Calculated properties

compound	system	method	remark	result
V_O with NH added, near the amorphous HfO2/amorphous In2O3 interface	1.0 angstroms inside the HfO2 (amorphous) from interface 1	HISS	one site in one model; a lower structure may be missing; the passivant doesn't stay bonded at the defect; the defect moves or rebonds away from this site; a nearby site is lower; a lower state of another sort isn't counted; includes a wider rearrangement of the stack; its depth differs with its charge; not checked against measurements	ΔE_pass vs. gas-phase N2 and H2 molecules, negative if exothermic, EF at the mid-gap of a-In2O3 -1.42 eV; NH3 passivation energy with H2 as by-product, negative when exothermic, Fermi level mid-gap in amorphous In2O3 -0.19 eV
regular Si-Si bond with added NH near the interface of SiO2 on Si(001)	0.2 angstroms inside the SiO2 (amorphous) from interface 2	HSE06 hybrid DFT	one site in one model; a lower structure may be missing; not checked against measurements	ΔE_rxn for passivation against N2 and H2 molecules at a mid-gap EF of Si (negative exothermic) -1.03 eV; defect passivation reaction energy from NH3 evolving H2, exothermic negative, EF at midgap of Si 0.08 eV
Si dangling bond (backed by three C) with added NH2 near the interface of SiO2 on the polar faces of 4H-SiC (model 3)	in the 4H-SiC, 0.7 Å away from interface 1 with SiO2, Si face (0001)	HSE06 hybrid DFT	one site in one model; the site was built around H, so may be tight; a lower structure may be missing; its depth differs with its charge; not checked against measurements	passivation reaction energy (negative if exothermic) exchanging atoms with N2 molecules and H2 molecules (Fermi level at mid-gap of 4H-SiC) -2.94 eV; reaction energy for defect + NH3 → passivated defect + 1/2 H2 (negative if exothermic), Fermi level at midgap of 4H-SiC -1.83 eV